Computed values

LDA predicts that ScVO4 [Cmcm] has a ΔE relative to I41/a of 34.74 meV/atom.